Simulation summary

DFT-r2SCAN predicts that a Ga atom (bonded to 4 O; 3.54 Å from the defect) at an O vacancy holding two H (charge +2; as one H on metal and a hydroxyl; the missing O was bonded to 3 Ga; nearest metals Ga at 2.0 Å, Ga at 2.2 Å, Ga at 2.6 Å, Ga at 3.2 Å and Ga at 3.4 Å) in amorphous oxide of In and Ga in the atomic ratio 1:5 (remark: such values missed their lab check; a learned potential made the glass) has a C_Q(⁷¹Ga) of 13.9 MHz and an electric field gradient asymmetry parameter of 0.68. rev-vdW-DF2 predicts that Mo(N(CH3)2) adsorbed on Mo(110) has a Bader charge on the adsorbate (net) of -0.27 e, a change in work function due to adsorption of one adsorbate per 1.12 nm² of -0.71 eV and a highest harmonic vibrational frequency of the adsorbate of 2977 cm-1. optB88-vdW//rev-vdW-DF2 gives the reaction of adsorbed NH3 with adsorbed F to give adsorbed NH2 and HF on the Si-terminated hexagonal MoSi2(10-11) surface (remark: not checked against measurements) a reaction energy with each species adsorbed separately of 0.71 eV. transition-state theory on r2SCAN+rVV10 gives the reaction [C2H3O2]* + Zr(NMe2)4 → NMe2* + [C2H3O2]Zr(NMe2)3* (Zr(NMe2)4 = tetrakis(dimethylamido)zirconium) at a full inhibitor layer of acetic acid (bound by AcOH → C2H3O2* + ½ H2; 7.4 per nm²) on W (110), bare (1.48 nm² cell, gas at 10 Pa) (remark: not checked against measurements; from a constrained structure, not a true saddle; the final products' energy is unknown; with estimated vibrations) a log10(net TOF / s⁻¹) at 150 °C, without competing reactions of -83.5, a log10(net TOF / s⁻¹) at 250 °C, without competing reactions of -68.9 and a log10(net TOF / s⁻¹) at 350 °C, without competing reactions of -59.0.